Simulation summary

Q: What does HSE06 on r2SCAN+rVV10 geometries give for calcium-doped ZrO₂ in the polar Pca2_1 phase, Ca on 3.12% of cation sites with compensating V_O on 1.56% of O sites ((111) film under +2% biaxial strain, one quasirandom Zr₃₁CaO₆₃ supercell, lowest of the unconstrained polarization-reversal paths found, 32 f.u. reversed)?
A: The calculated band gap (at the transition state) is 5.42 eV.

Task: estimate the r2SCAN+rVV10 result for Gd-substituted wurtzite AlN (16.7% cation-site substitution) ((0001) film, equibiaxial strain +3%, one SQS realization, cell contents Al₄₀Gd₈N₄₈).
Answer: mean Bader charge of Al 2.48 e, mean Bader charge of Gd 1.89 e and mean Bader charge of N -2.38 e

Task: estimate the HSE06 result for a Si dangling bond (backed by three Si, a model of the Pb1 centre) with added H near the interface of SiO2 on Si(001) (0.7 Å into the Si from interface 2) (remark: one site in one model).
Answer: net spin moment (charge state 0) 0.00 μB

Q: What does PBEsol ΔSCF on r2SCAN+rVV10 geometries give for an N atom (bonded to 2 H and C, and to Al of the surface) of intact adsorbed aniline on bare NiAl (110) substrate (1.08 nm⁻² coverage) (remark: its lab check passed, but had no case like this)?
A: The core-level N 1s binding energy (from the Fermi level, calibrated to one measured line) is 400.50 eV.

Q: What does r2SCAN+rVV10 give for antipolar Hf₀.₅Zr₀.₅O₂ (orthorhombic, Pbca, No. 61) with cation-site occupancies of 12.5% Gd and 6.25% Ti and a compensating O-site vacancy fraction of 3.12% (zero external stress, random alloy modelled by one Hf₁₃Zr₁₃Gd₄Ti₂O₆₂ SQS) (remark: not checked against measurements; the polar phase is strongly distorted)?
A: The energy relative to the polar Pca21 phase is -3.5 meV per formula unit.

Q: What does PBEsol give for YWC2 (Pnma) (r2SCAN structure, axes b < a < c)?
A: The ballistic conductance per area (across the (111) plane) is 0.372 ×10¹⁵ S/m².

Q: What does r2SCAN ΔSCF on r2SCAN+rVV10 geometries give for an O atom (in ClMoO2; bonded to Mo) of the adsorbed product of the step N-H* + MoO2Cl2 → N-MoO2Cl* + HCl on GaN (10-10) face with all top gallium sites singly occupied by NH₂ and all top nitrogen sites singly occupied by hydrogen (1.01 nm⁻² coverage) (remark: not checked against measurements; the product may have lower forms; less sure, as electrons probably drifted into a level that the hole pulls down)?
A: The core-level O 1s binding-energy shift (relative to O bonded to Mo in gaseous MoO2Cl2) is -3.63 eV and the final-state (screening) part of the O 1s shift (relative to O bonded to Mo in gaseous MoO2Cl2) is -1.48 eV.

Task: estimate the ωB97X-D3(BJ) result for gaseous MoF2Cl4⁺ (doublet, cation of: tetrachlorodifluoromolybdenum).
Answer: zero-point energy 0.292 eV, lowest harmonic wavenumber 58 cm-1 and highest harmonic wavenumber 771 cm-1

Q: What does r2SCAN give for the H interstitial in titanium nitride (Fm-3m) (competing low-energy geometry, H–N coordination number 1, d(H–nearest ideal N site) = 1.00 Å)?
A: The Bader charge of H is 0.22 e and the Bader volume of H is 1.9 Å³.

Q: What does B2GP-PLYP-D3(BJ)//ωB97X-D3(BJ) give for the gas-phase dissociative electron attachment e⁻ + NbO2F → NbOF⁻ + O (remark: not checked against measurements; a ground state's spin is unsure)?
A: The thermochemical threshold energy at 0 K is 5.61 eV.

Q: What does LAK give for a V_O in a stack of (001) m-HfO₂ between (001) Ti₃AlC electrodes (N = 7.5×10¹³ cm⁻², 2.0 Å from the electrode's outermost plane at interface 2, site with 1 Al and 2 Hf bonds) (remark: one site in one model)?
A: The number of Bader electrons that the electrode gains from the defect is 0.65.

Task: estimate the r2SCAN+rVV10//rev-vdW-DF2 result for the reaction Al(MeCp)Cl* → AlCl* + (MeCp)* on Al/Sc-terminated Al3Sc(111) (remark: this method puts whole depositions too far uphill).
Answer: reaction energy (each species adsorbed separately) -0.61 eV

Q: What does PBE0-D3(BJ) give for the gas-phase reaction Hf(NMe2)3(Me-amd) → Hf(NMe2)3 + Me-amd (Me-amd: N,N'-dimethylacetamidinato)?
A: The shortest Hf-N distance to the leaving ligand in the reactant is 2.203 Å, the longest Hf-N distance to the leaving ligand in the reactant is 2.302 Å, the total Wiberg-Mayer bond order to the leaving ligand is 0.96, the Bader charge on the leaving ligand in the reactant is -0.67 e and the electronic dissociation energy to unrelaxed fragments is 522 kJ/mol.

Task: estimate the r2SCAN+rVV10 result for Ni(EtCp)2 adsorbed on hydroxylated α-Al2O3(0001), with 15.3 bridging OH per nm² (adsorbed without dissociation, 0.73/nm²).
Answer: deformation energy of the surface 0.02 eV, deformation energy of the adsorbate 0.04 eV, interaction energy of the deformed adsorbate and surface -1.05 eV and nonlocal dispersion term of the adsorption energy -0.63 eV

Task: estimate the r2SCAN+rVV10 result for the reaction O-H* + RuCp2 → O-Ru(C5H5)* + CpH (RuCp2 = bis(cyclopentadienyl)ruthenium) on methylated a-SiO₂ slab modeling SiOCH, bearing 2.8 Si-CH₃ groups and 1.4 OH groups per nm² (supercell area of 1.45 nm²) (remark: one patch of a glass that a learned potential made; the slab may have a lower form).
Answer: zero-point correction to the transition-state energy (relative to the separated reactants) -0.11 eV

Task: estimate the r2SCAN ΔSCF on r2SCAN+rVV10 geometries result for a C atom (bonded to 3 H and C; one of 2 alike) of intact adsorbed tricarbonyl(2,3-dimethylbutadiene)ruthenium on Ru(0001) (clean surface) (0.99 nm⁻² coverage) (remark: not checked against measurements; at best metastable, as a reacted form is lower; the hole is probably overscreened in this small cell; a charge-transfer final state, so the main line may lie higher).
Answer: core-level C 1s binding-energy shift (relative to C bonded to 3 H and C in gaseous Ru(dmbd)(CO)3, after adding the adsorbate-free surface's work function) -0.91 eV and final-state (screening) part of the C 1s shift (relative to C bonded to 3 H and C in gaseous Ru(dmbd)(CO)3, after adding the adsorbate-free surface's work function) -1.45 eV

Q: What does r2SCAN+rVV10 give for clean beta-phase Ga₂O₃(010) substrate after N₂O adsorption (adsorbed without dissociation, 0.73/nm²) (remark: the surface is metastable, as it has a lower form)?
A: The shortest bond from adsorbate N to surface Ga is 2.17 Å, the largest change in N-O bond length on adsorption is -0.021 Å and the largest change in N-N bond length on adsorption is 0.002 Å.

Q: What does binary-encounter-Bethe (BEB) theory on Hartree-Fock orbitals with an ωB97M-V threshold give for gaseous Cu(acac)(PF3) (name: (acetylacetonato)(trifluorophosphine)copper) (remark: not checked against measurements; Hartree-Fock's electronic state may differ from DFT's)?
A: The total electron-impact ionization cross section at 70 eV is 19.5 Å², the total electron-impact ionization cross section at 100 eV is 20.4 Å², the total electron-impact ionization cross section at 200 eV is 18.2 Å², the total electron-impact ionization cross section at 500 eV is 11.9 Å² and the total electron-impact ionization cross section at 1000 eV is 7.56 Å².

Task: estimate the optB88-vdW//rev-vdW-DF2 result for CH₄* on Si-terminated CoSi₂(111) (remark: the same calculation in rev-vdW-DF2 missed its lab check).
Answer: adsorption energy (negative if bound) -0.16 eV

Task: estimate the ωB97M-V/SMD//B3LYP-D4 result for the aqueous cleavage of the Ge-N bond of Ge(OH)3-NH2 (a cluster model of the oxidised surface of a nitride of Ge) by HCl (3 further explicit waters, etchant at 1 mol/L, its parts already together, associative path) (remark: this method missed its lab check).
Answer: gas-phase electronic part of the Gibbs energy barrier at 25 °C 34.1 kJ/mol, continuum solvation part of the Gibbs energy barrier at 25 °C 23.2 kJ/mol, zero-point part of the Gibbs energy barrier at 25 °C -12.5 kJ/mol, thermal enthalpy part of the Gibbs energy barrier at 25 °C 4.8 kJ/mol and entropic (-TΔS) part of the Gibbs energy barrier at 25 °C -12.6 kJ/mol

Task: estimate the r2SCAN + Boltzmann transport with a constant mean free path result for B2 ScPt (cell and coordinates from the r²SCAN meta-GGA) (remark: not checked against measurements; the lattice has imaginary phonons at 295 K in one or more functionals).
Answer: transverse orbital magnetoresistance Δρ/ρ (averaged over three axes, with field times mean free path at 100 T nm) 0.79 %, transverse orbital magnetoresistance Δρ/ρ (averaged over three axes, with field times mean free path at 1000 T nm) 17 %, longitudinal orbital magnetoresistance Δρ/ρ (averaged over three axes, with field times mean free path at 100 T nm) 0.42 % and longitudinal orbital magnetoresistance Δρ/ρ (averaged over three axes, with field times mean free path at 1000 T nm) 8.1 %

Q: What does DLPNO-CCSD(T)/CBS//B3LYP-D4 plus ωB97M-V/SMD solvation give for the rupture of the Si–N linkage upon HF₂⁻ attack on Si(NH₂)F₂–NHSiH₃ (a molecular model of silicon nitride) in aqueous media (1 M etchant, 3 more waters treated explicitly, associative channel) (remark: this method missed its lab check; no saddle was found, so a constrained structure stands in for it)?
A: The Gibbs energy of the third transition state relative to the separated reactants (Si-N breaks, 25 °C) is 15.5 kJ/mol.

Task: estimate the transition-state theory on PBE0-D3(BJ) result for the gas-phase reaction Zr(NEt2)4 → ZrH(NEt2)3 + EtN=CHMe (remark: not checked against measurements; the saddle lies below the separated products).
Answer: log10 of the high-pressure rate constant in s⁻¹ (200 °C) -6.0, log10 of the high-pressure rate constant in s⁻¹ (300 °C) -2.6 and log10 of the high-pressure rate constant in s⁻¹ (400 °C) -0.3

Task: estimate the r2SCAN result for a Ga atom (with a share of the trapped electrons; neighbours O at 1.86, 1.91 and 1.97 Å; nearest metal Ga at 2.63 Å; 1.52 Å from the defect) at an O vacancy (charge 0; the missing O was bonded to 2 Ga and 1 Zn; nearest metals Ga at 1.4 Å, Ga at 1.5 Å, Zn at 2.1 Å, Ga at 2.8 Å and Ga at 3.7 Å) in amorphous mixed oxide of indium, gallium and zinc in the atomic proportions 2:1:1 (remark: such values missed their lab check; a learned potential made the glass; the sign means little, as η is near 1).
Answer: quadrupole coupling C_Q of ⁷¹Ga 18.3 MHz and field-gradient asymmetry η 0.93